First-principles data

| compound | case | theory | remark | result |
|---|---|---|---|---|
| substitutional nitrogen impurity (N_O) in an amorphous oxide of In and Zn in the atomic ratio 2:1 | at an O site with original In–O bond lengths of 2.09, 2.09 and 2.12 Å | HISS | a learned potential made the glass; not checked against measurements, and a related check on crystals missed; a single hole may be bound too weakly; one site in one model; includes a lasting rearrangement of the glass | effective U of the defect -0.01 eV |
| Si dangling bond (backed by three N) near the interface of SiO2 on Si3N4 (model 2) | 2.4 Å deep in a-Si$_3$N$_4$, measured from interface 2 | r2SCAN | one site in one model; the same calculation in HSE06 missed its lab check | effective electron correlation energy, U_eff, of the defect in charge state 0 1.56 eV |